[r2SCAN+rVV10] amorphous Al2O3 with 7.2 OH per nm², MoO2Cl2 adsorbed on a full inhibitor layer of butyl(dimethylamino)dimethylsilane (bound by SiMe2(nBu)(NMe2) + H* → SiC6H15* + C2H7N; 2.7 per nm²), less one molecule per cell,, 1.11 nm² cell (remark: one patch of a glass that a learned potential made; the reference layer relaxed to a lower form; the slab has a lower form): d(O_ads–H_surf), shortest = 2.06 angstrom, d(Mo_ads–O_surf), shortest = 2.17 angstrom, z(Mo, precursor) − z(top heavy atom, undisturbed layer) = -1.5 angstrom, sum of the Bader net atomic charges over the adsorbed molecule = -0.14 e
[r2SCAN+rVV10] amorphous Si3N4 with 4.3 NH2 and 4.3 NH per nm², Mo(CO)6 adsorbed on a full inhibitor layer of 2,2,6,6-tetramethyl-3,5-heptanedione (enol) (bound by Hthd + NH2* → C11H19O2* + NH3; 1.7 per nm²), less one molecule per cell,, 1.16 nm² cell (remark: one patch of a glass that a learned potential made; the reference layer relaxed to a lower form; the slab has a lower form): d(O_ads–H_surf), shortest = 2.24 angstrom, z(Mo, precursor) − z(top heavy atom, undisturbed layer) = -0.9 angstrom, sum of the Bader net atomic charges over the adsorbed molecule = -0.04 e
[r2SCAN+rVV10] amorphous SiO2 with 4.1 OH per nm², acetone adsorbed, 1.45 nm² cell (remark: one patch of a glass that a learned potential made; the slab has a lower form): d(O_ads–H_surf), shortest = 1.71 angstrom, sum of the Bader net atomic charges over the adsorbed molecule = 0.07 e